Simulation summary

elementary step CHCHCHCHCHCH* → 2CHCHCH* on the Ir(100) surface by harmonic transition-state theory on optB88-vdW//rev-vdW-DF2 (remark: the same calculation in rev-vdW-DF2 missed its lab check on barriers) => log10(k_f/s⁻¹) at 200 °C 0.4, log10(k_f/s⁻¹) at 300 °C 2.7, log10(k_f/s⁻¹) at 400 °C 4.4, log10 of the reverse rate constant in s⁻¹ at 300 °C, per site at unit coverages -1.3
TMEDA* → CH3N(CH3)CH2CHN(CH3)CH3* + H* on CoSi2(110) with Co/Si termination, tmeda: tetramethylethylenediamine by harmonic transition-state theory on optB88-vdW//rev-vdW-DF2 (remark: the same calculation in rev-vdW-DF2 missed its lab check on barriers) => log10(k_f/s⁻¹) at 200 °C 5.4, log10(k_f/s⁻¹) at 300 °C 7.0, log10(k_f/s⁻¹) at 400 °C 8.1, log10 of the reverse rate constant in s⁻¹ at 300 °C, per site at unit coverages 4.0, reactive sticking coefficient at 300 °C (log10) -0.1
the reaction Ru(CH3)Cp(CO)2* → Ru(CH2)Cp(CO)2* + H* on Ru(0001) precovered with 7.5 CO per nm², 1.59 nm² cell by harmonic transition-state theory on rev-vdW-DF2 (remark: this method missed its lab check on clean surfaces' barriers; may be too fast, as any rise to the separated fragments isn't counted) => log10(k_f/s⁻¹) at 200 °C 9.9, log10(k_f/s⁻¹) at 300 °C 10.4, log10(k_f/s⁻¹) at 400 °C 10.7, decadic logarithm of the reactive sticking coefficient at 300 °C in the absence of blocking by the layer 0.0
the reaction MoF6* + Si* → MoF5* + SiF* on Mo(111) by harmonic transition-state theory on rev-vdW-DF2 (remark: this method missed its lab check on barriers; the path may rise further; only an estimate, as no saddle converged) => log10(k_f/s⁻¹) at 200 °C, per site at unit coverages 7.7, log10(k_f/s⁻¹) at 300 °C, per site at unit coverages 8.3, log10(k_f/s⁻¹) at 400 °C, per site at unit coverages 8.8, log10 of the reverse rate constant in s⁻¹ at 300 °C, per site at unit coverages -6.2
reaction Cu(P(CH3)3)(acac)* → Cu(CH3C(O)CHC(CH2)O)(P(CH3)3)* + H* on Al-terminated θ-CuAl2(001) precovered with 2.7 CH3CH(CH2)CH3 per nm², 1.83 nm² cell, acac: acetylacetonate by harmonic transition-state theory on rev-vdW-DF2 (remark: this method missed its lab check on clean surfaces' barriers; the surface itself rearranges; a bond is so stretched that an adsorbate may be little more than its pieces; the layer rearranges into a higher form than its reference, and a lower one may exist; an adsorbed state may be short-lived; it may split as it lands; the search may have missed a lower arrangement of the layer; may be too fast, as any rise to the separated fragments isn't counted) => log10(k_f/s⁻¹) at 200 °C -3.8, log10(k_f/s⁻¹) at 300 °C -0.9, log10(k_f/s⁻¹) at 400 °C 1.2
elementary step AlH(CH3)Cl* → AlH(CH3)* + Cl* at the Al/Ru-terminated (110) surface of RuAl by harmonic transition-state theory on RPBE//rev-vdW-DF2 => log10(k_f/s⁻¹) at 200 °C 11.2, log10(k_f/s⁻¹) at 300 °C 11.5, log10(k_f/s⁻¹) at 400 °C 11.6, log10 of the reverse rate constant in s⁻¹ at 300 °C, per site at unit coverages 10.8, reactive sticking coefficient at 300 °C (log10) 0.0
surface reaction Rh(CH2CHCH2)(CO)2(ads) + H(ads) → Rh(CO)2(ads) + CH3CHCH2(ads) on Rh(100) by harmonic transition-state theory on r2SCAN+rVV10//rev-vdW-DF2 (remark: the same calculation in rev-vdW-DF2 missed its lab check on barriers; the saddle is only one stage's, and another may be higher; DFT didn't follow the whole path) => log10(k_f/s⁻¹) at 200 °C, per site at unit coverages 3.8, log10(k_f/s⁻¹) at 300 °C, per site at unit coverages 5.5, log10(k_f/s⁻¹) at 400 °C, per site at unit coverages 6.7, log10 of the reverse rate constant in s⁻¹ at 300 °C, per site at unit coverages 7.0
the reaction Si2Cl6* → 2 SiCl3* on Si-terminated tetragonal MoSi2(112) precovered with 3.2 PF3 per nm², 1.24 nm² cell by harmonic transition-state theory on optB88-vdW//rev-vdW-DF2 (remark: the same calculation in rev-vdW-DF2 missed its lab check on clean surfaces' barriers; an adsorbed state may be short-lived; a lower path may have been missed; only an estimate, as no saddle converged; may be too fast, as any rise to the separated fragments isn't counted) => log10(k_f/s⁻¹) at 200 °C 6.8, log10(k_f/s⁻¹) at 300 °C 7.7, log10(k_f/s⁻¹) at 400 °C 8.3